Calculated properties

gaseous Os(C7H10)(C6H6) (C7H10 has SMILES CC1=CCCC=C1), from the crystal with space group P212121, 4 formula units per primitive cell, hypothetical packing copied from the Ru analogue by rev-vdW-DF2 → lowest harmonic wavenumber 28 cm^-1
gaseous Cu(C5H2F7N2)2 (C5H2F7N2 has SMILES N=C(C(F)=C([NH-])C(F)(F)F)C(F)(F)F), from the crystal with space group P-1, 4 formula units per primitive cell by rev-vdW-DF2 → lowest harmonic wavenumber 16 cm^-1
gaseous Al2I6, from the crystal with space group P21/c, 2 formula units per primitive cell by rev-vdW-DF2 → lowest harmonic wavenumber 9 cm^-1
gaseous Cu3(C5HF6N2)3 (C5HF6N2 has SMILES FC(F)(F)c1cc(C(F)(F)F)[n-]n1), from the crystal with space group P-1, 2 formula units per primitive cell by rev-vdW-DF2 → lowest harmonic wavenumber 9 cm^-1